harmonic transition-state theory on r²SCAN+rVV10//rev-vdW-DF2 predicts that the reaction Ru(chd)(CO)3* + O* → Ru(CO)3* + cyclo[CH(O)CH2CH2CHCHCH]* on Ru(10-11) (chd: 1,3-cyclohexadiene) (remark: the same calculation in rev-vdW-DF2 missed its lab check on barriers; a ligand is bound by another atom than usual; only an estimate, as no saddle converged) has a base-10 logarithm of the per-site reverse rate constant in s⁻¹ at 300 °C and unit coverages of -0.8.

harmonic transition-state theory on optB88-vdW//rev-vdW-DF2 predicts that the reaction Al(CH3CH(CH2)CH3)3Cl* → Al(CH3CH(CH2)CH3)3* + Cl* on Al/Ir-terminated IrAl(110) (remark: the same calculation in rev-vdW-DF2 missed its lab check on barriers; the saddle has no imaginary mode on a rigid slab; the barrier may be too low, as DFT didn't follow the whole path) has a base-10 logarithm of the per-site reverse rate constant in s⁻¹ at 300 °C and unit coverages of 7.0.

harmonic transition-state theory on RPBE//rev-vdW-DF2 gives H loss from SiH4* to give SiH3* and H* on the Si-terminated (112) facet of tetragonal-phase MoSi2 already carrying 6.5 I adatoms per nm² (supercell area of 1.24 nm²) (remark: the surface itself rearranges; the layer rearranges into a lower form than its reference; the layer has a lower arrangement that the search missed) a base-10 logarithm of the per-site reverse rate constant in s⁻¹ at 300 °C and unit coverages of 5.1.

harmonic transition-state theory on rev-vdW-DF2 predicts that the reaction Ta(CH3)2(NH2)Cl2* → Ta(CH3)(NH2)Cl2* + CH3* on N-terminated ε-TaN(10-11) (remark: this method missed its lab check on barriers) has a base-10 logarithm of the per-site reverse rate constant in s⁻¹ at 300 °C and unit coverages of 3.1.

harmonic transition-state theory on rev-vdW-DF2 predicts that the decomposition of Si3H8* to SiH3SiHSiH3* + H* over silicon-terminated NbSi2(10-12) with preadsorbed bromine (6.5 atoms/nm²) (supercell area of 1.53 nm²) (remark: this method missed its lab check on clean surfaces' barriers; the surface itself rearranges; the layer rearranges into a higher form than its reference, and a lower one may exist; an adsorbed state may be short-lived; the barrier may be far too high, as the top wasn't joined to the reactant; getting through the layer probably has a higher barrier; no saddle, as the path falls straight to the products) has a base-10 logarithm of the per-site reverse rate constant in s⁻¹ at 300 °C and unit coverages of 5.7.

harmonic transition-state theory on r²SCAN+rVV10//rev-vdW-DF2 predicts that Si2H6(ad) → 2 SiH3(ad) on Mo(321) (N(CH3)2 precoverage: 3.6 nm⁻²) (supercell area of 1.11 nm²) (remark: the same calculation in rev-vdW-DF2 missed its lab check on clean surfaces' barriers; an adsorbed state may be short-lived; the layer rearranges into a higher form than its reference, and a lower one may exist; getting through the layer probably has a higher barrier; only an estimate, as no saddle converged) has a base-10 logarithm of the per-site reverse rate constant in s⁻¹ at 300 °C and unit coverages of -17.5.

harmonic transition-state theory on RPBE//rev-vdW-DF2 gives H elimination from adsorbed SiH4 to adsorbed SiH3 on Si-terminated PtSi(011) (lattice axes b < a < c) carrying 15.8 preadsorbed Si/nm² (supercell area of 1.58 nm²) (remark: the surface itself rearranges; the layer rearranges into a lower form than its reference; an adsorbed state may be short-lived; the search may have missed a lower arrangement of the layer) a base-10 logarithm of the per-site reverse rate constant in s⁻¹ at 300 °C and unit coverages of -2.0.

harmonic transition-state theory on RPBE//rev-vdW-DF2 predicts that dissociation of adsorbed Si3H8 into SiH3SiH2SiH2* and H* on the Ru/Si-terminated (110) surface of CsCl-type RuSi at an O precoverage of 12.3 nm⁻² (supercell area of 0.97 nm²) (remark: the surface itself rearranges; an adsorbed state may be short-lived; the layer rearranges into a lower form than its reference; the layer has a lower arrangement that the search missed; counts from the reactant's rearranged layer; the search may have missed a lower arrangement of the layer; may include a further rebuilding of the surface) has a base-10 logarithm of the per-site reverse rate constant in s⁻¹ at 300 °C and unit coverages of 6.5.

harmonic transition-state theory on RPBE//rev-vdW-DF2 predicts that the surface reaction SiH4* → SiH3* + H* on silicon-terminated tetragonal WSi2(112) precovered with 4.0 N(CH3)2/nm² (supercell area of 1.24 nm²) has a base-10 logarithm of the per-site reverse rate constant in s⁻¹ at 300 °C and unit coverages of 0.2 and a log10 of the reactive sticking coefficient at 300 °C, neglecting site blocking by the layer of -16.0.

harmonic transition-state theory on r²SCAN+rVV10//rev-vdW-DF2 predicts that the reaction Hf(NH2)CpCl2* → Hf(NH2)CpCl* + Cl* on Hf/N-terminated HfN(100) (remark: the same calculation in rev-vdW-DF2 missed its lab check on barriers; a lower minimum than the products' lies just after the saddle) has a base-10 logarithm of the per-site reverse rate constant in s⁻¹ at 300 °C and unit coverages of 9.2.

harmonic transition-state theory on r²SCAN+rVV10//rev-vdW-DF2 gives the reaction Si2H6* → SiH3SiH2* + H* on Co/Si-terminated CoSi(100) precovered with 1.9 (EtCp) per nm² (1.56 nm² cell) (remark: the same calculation in rev-vdW-DF2 missed its lab check on clean surfaces' barriers; the slab's lower magnetic state isn't used) a base-10 logarithm of the per-site reverse rate constant in s⁻¹ at 300 °C and unit coverages of 6.1 and a log10 of the reactive sticking coefficient at 300 °C, neglecting site blocking by the layer of 0.0.

harmonic transition-state theory on r²SCAN+rVV10//rev-vdW-DF2 predicts that the elementary step BHBr2* + * → BBr2* + H* on W(110) (remark: the same calculation in rev-vdW-DF2 missed its lab check on barriers) has a base-10 logarithm of the per-site reverse rate constant in s⁻¹ at 300 °C and unit coverages of 7.6.

harmonic transition-state theory on r²SCAN+rVV10//rev-vdW-DF2 gives MoCl4(a) + H(a) → MoCl3(a) + HCl(a) on Mo5Si3(110) (Si-terminated) (remark: the same calculation in rev-vdW-DF2 missed its lab check on barriers; the barrier may be far too high, as the path may not begin at the reactant's lowest pose; the path may not begin at the reactant's pose; only an estimate, as no saddle converged; further bonds break past the saddle) a base-10 logarithm of the per-site reverse rate constant in s⁻¹ at 300 °C and unit coverages of -2.6.

harmonic transition-state theory on RPBE//rev-vdW-DF2 gives the reaction Ir(C2H4)2(Cp)* + O* → Ir(cyclo[CCHCHCHCH])(C2H4)2* + OH* on Ir(100) (remark: an adsorbate's ring lies on the surface, and has nearly left its metal; DFT didn't follow the whole path) a base-10 logarithm of the per-site reverse rate constant in s⁻¹ at 300 °C and unit coverages of -12.0.

harmonic transition-state theory on RPBE//rev-vdW-DF2 predicts that the reaction Hf(cyclo[CCHCHCHCH])Cl3* → HfCl3* + cyclo[CCHCHCHCH]* on Si-terminated HfSi(210) (axes b < c < a) (remark: the saddle has no imaginary mode on a rigid slab) has a base-10 logarithm of the per-site reverse rate constant in s⁻¹ at 300 °C and unit coverages of 7.2.

harmonic transition-state theory on r²SCAN+rVV10//rev-vdW-DF2 gives the reaction AlCpI2* → AlI2* + (Cp)* on Al-terminated Ni2Al3(10-11) (remark: the same calculation in rev-vdW-DF2 missed its lab check on barriers) a base-10 logarithm of the per-site reverse rate constant in s⁻¹ at 300 °C and unit coverages of 7.3 and a log10 of the probability of reaction per surface impingement from the gas at 300 °C of 0.0.

harmonic transition-state theory on RPBE//rev-vdW-DF2 gives the reaction SiH2Cl2* → SiHCl2* + H* on Si-terminated C54-TiSi2(111) precovered with 1.7 C6H6 per nm² (1.82 nm² cell) a base-10 logarithm of the per-site reverse rate constant in s⁻¹ at 300 °C and unit coverages of 7.9 and a log10 of the reactive sticking coefficient at 300 °C, neglecting site blocking by the layer of -6.0.

harmonic transition-state theory on rev-vdW-DF2 gives AlH(CH3)2* → Al(CH3)2* + H* on Al/Ni-terminated NiAl(110) with 3.2 preadsorbed CH2CHCH2 per nm² (supercell area of 0.94 nm²) (remark: this method missed its lab check on clean surfaces' barriers; the layer rearranges into a lower form than its reference) a base-10 logarithm of the per-site reverse rate constant in s⁻¹ at 300 °C and unit coverages of 10.0.

harmonic transition-state theory on RPBE//rev-vdW-DF2 gives the elementary step HI* → H* + I* on Cl/Rh(111) (Cl precoverage 7.0 nm⁻²) (supercell area of 1.01 nm²) a base-10 logarithm of the per-site reverse rate constant in s⁻¹ at 300 °C and unit coverages of 4.6.

harmonic transition-state theory on r²SCAN+rVV10//rev-vdW-DF2 gives the elementary step SiH4(ads) → SiH3(ads) + H(ads) on PF3-precovered (2.9 nm⁻²) δ-Ni2Si(100) with Ni termination, indexed in the b < a < c setting (supercell area of 1.05 nm²) (remark: the same calculation in rev-vdW-DF2 missed its lab check on clean surfaces' barriers; the layer rearranges into a higher form than its reference, and a lower one may exist) a base-10 logarithm of the per-site reverse rate constant in s⁻¹ at 300 °C and unit coverages of 10.5.

harmonic transition-state theory on r²SCAN+rVV10//rev-vdW-DF2 predicts that SiH2Cl2* → SiHCl2* + H* on Ni/Si-terminated NiSi(111) with 8.6 preadsorbed CO per nm² (supercell area of 1.16 nm²) (remark: the same calculation in rev-vdW-DF2 missed its lab check on clean surfaces' barriers; the layer rearranges into a higher form than its reference, and a lower one may exist; the surface itself rearranges; the barrier may be too high, as the path starts above the reactants' lowest state) has a base-10 logarithm of the per-site reverse rate constant in s⁻¹ at 300 °C and unit coverages of 0.1.

harmonic transition-state theory on rev-vdW-DF2 predicts that the reaction AlH(CH3)2* → AlH(CH3)* + CH3* on Al-terminated γ-TiAl(110) precovered with 17.5 Al per nm² (supercell area of 1.37 nm²) (remark: this method missed its lab check on clean surfaces' barriers; the barrier may be far too high, as the top wasn't joined to the reactant; no saddle, as the path falls straight to the products) has a base-10 logarithm of the per-site reverse rate constant in s⁻¹ at 300 °C and unit coverages of 8.7 and a log10 of the probability of reaction per surface impingement from the gas at 300 °C of 0.0.

harmonic transition-state theory on optB88-vdW//rev-vdW-DF2 gives the reaction Sc(MeCp)2* → Sc(cyclo[C(CH2)CHCHCHCH])(MeCp)* + H* on Sc/Si-terminated ScSi(010) (axes c < a < b) (remark: the same calculation in rev-vdW-DF2 missed its lab check on barriers; the barrier may be too low, as DFT didn't follow the whole path) a base-10 logarithm of the per-site reverse rate constant in s⁻¹ at 300 °C and unit coverages of 2.7.

harmonic transition-state theory on RPBE//rev-vdW-DF2 gives the reaction CH3CH2CH3* → CH3CH2CH2* + H* on Co/Si-terminated CoSi2(110) a base-10 logarithm of the per-site reverse rate constant in s⁻¹ at 300 °C and unit coverages of 6.6 and a log10 of the probability of reaction per surface impingement from the gas at 300 °C of -14.5.

harmonic transition-state theory on rev-vdW-DF2 predicts that the reaction SiH2I2* → SiH2I* + I* on Si-terminated TaSi2(10-12) precovered with 6.5 I per nm² (supercell area of 1.53 nm²) (remark: this method missed its lab check on clean surfaces' barriers; the surface itself rearranges; the layer rearranges into a higher form than its reference, and a lower one may exist; the barrier may be far too high, as the path may not begin at the reactant's lowest pose; the search may have missed a lower arrangement of the layer) has a base-10 logarithm of the per-site reverse rate constant in s⁻¹ at 300 °C and unit coverages of 4.6.

harmonic transition-state theory on optB88-vdW//rev-vdW-DF2 predicts that the reaction Si2H6* → SiH3SiH2* + H* on Si-terminated IrSi(011) (axes b < a < c) precovered with 4.4 PF3 per nm² (supercell area of 1.57 nm²) (remark: the same calculation in rev-vdW-DF2 missed its lab check on clean surfaces' barriers; the surface itself rearranges; a bond is so stretched that an adsorbate may be little more than its pieces; the saddle has no imaginary mode on a rigid slab) has a base-10 logarithm of the per-site reverse rate constant in s⁻¹ at 300 °C and unit coverages of 10.0.

harmonic transition-state theory on r²SCAN+rVV10//rev-vdW-DF2 gives the reaction HI* → H* + I* on Si-terminated MnP-type RhSi(011) (axes b < a < c) precovered with 8.8 I per nm² (supercell area of 1.58 nm²) (remark: the same calculation in rev-vdW-DF2 missed its lab check on clean surfaces' barriers; the layer rearranges into a higher form than its reference, and a lower one may exist; the barrier may be too high, as the path starts above the reactants' lowest state; the barrier may be too low, as DFT didn't follow the whole path) a base-10 logarithm of the per-site reverse rate constant in s⁻¹ at 300 °C and unit coverages of 4.5.

harmonic transition-state theory on rev-vdW-DF2 gives the reaction Zr(CH3)* + H* → Zr* + CH4* on Al-terminated D023-ZrAl3(110) (remark: this method missed its lab check on barriers; the saddle is only one stage's, and another may be higher; DFT didn't follow the whole path) a base-10 logarithm of the per-site reverse rate constant in s⁻¹ at 300 °C and unit coverages of 9.7.

harmonic transition-state theory on r²SCAN+rVV10//rev-vdW-DF2 gives the reaction Cu(hfac)(cod)* + O* → Cu(cod)* + CF3C(O)2CHC(CF3)O* on Cu(111) (cod: 1,5-cyclooctadiene, hfac: hexafluoroacetylacetonate) (remark: the same calculation in rev-vdW-DF2 missed its lab check on barriers; the saddle is only one stage's, and another may be higher; DFT didn't follow the whole path) a base-10 logarithm of the per-site reverse rate constant in s⁻¹ at 300 °C and unit coverages of 9.0.

harmonic transition-state theory on optB88-vdW//rev-vdW-DF2 predicts that AlH(CH3)2* dissociation to AlH(CH3)* and CH3* on the Al-terminated RuAl(100) surface at a precoverage of 13.0 F nm⁻² (supercell area of 1.07 nm²) (remark: the same calculation in rev-vdW-DF2 missed its lab check on clean surfaces' barriers; a bond is so stretched that an adsorbate may be little more than its pieces; the layer rearranges into a higher form than its reference, and a lower one may exist; the surface itself rearranges; the barrier may be too high, as the path starts above the reactants' lowest state; the saddle has no imaginary mode on a rigid slab; the saddle is mainly another motion than the bond's breaking) has a base-10 logarithm of the per-site reverse rate constant in s⁻¹ at 300 °C and unit coverages of -14.0.

harmonic transition-state theory on RPBE//rev-vdW-DF2 gives the elementary step Al(CH3)3* → Al(CH3)2* + CH3* on θ-CuAl2(001) (Al termination) precovered with 2.2 hexafluoroacetylacetonate (hfac) per nm² (1.83 nm² cell, hfac: hexafluoroacetylacetonate) (remark: the layer rearranges into a lower form than its reference; the surface itself rearranges; the layer has a lower arrangement that the search missed; counts from the reactant's rearranged layer; the search may have missed a lower arrangement of the layer) a base-10 logarithm of the per-site reverse rate constant in s⁻¹ at 300 °C and unit coverages of 2.8.

harmonic transition-state theory on r²SCAN+rVV10//rev-vdW-DF2 gives the decomposition of Si3H8* to SiH3SiHSiH3* + H* over silicon-terminated Mo3Si(110) with preadsorbed fluorine (14.8 atoms/nm²) (supercell area of 1.35 nm²) (remark: the same calculation in rev-vdW-DF2 missed its lab check on clean surfaces' barriers; the surface itself rearranges; the layer rearranges into a lower form than its reference; counts from the reactant's rearranged layer; may include a further rebuilding of the surface) a base-10 logarithm of the per-site reverse rate constant in s⁻¹ at 300 °C and unit coverages of 4.1.